Computed values

| Compound | Symmetry | System | Functional | Remark | Bulk resistivity at room temperature [μΩ·cm] |
|---|---|---|---|---|---|
| Al$_{2}$ZrHf | Amm2 | - | DFT-PBEsol | - | 31.5 |
| AgRh$_{2}$MgB | P4/mmm | - | DFT-r2SCAN | - | 46.0 |
| TiHfCN | I4$_{1}$md | - | DFT-r2SCAN | - | 19.1 |
| TiAgAl5 | P4/mmm | - | DFT-PBEsol | - | 29.1 |
| PtRhHf | Imm2 | on the lattice of TaRhPt | DFT-PBEsol | - | 21.9 |
| TaWCN | Pm | - | DFT-PBEsol | doubtful | 28.5 |
| MgInTi$_{4}$C$_{2}$ | P-6m2 | - | DFT-PBEsol | - | 19.2 |
| TiVZr$_{2}$Si$_{4}$ | Pm | - | DFT-PBEsol | - | 49.6 |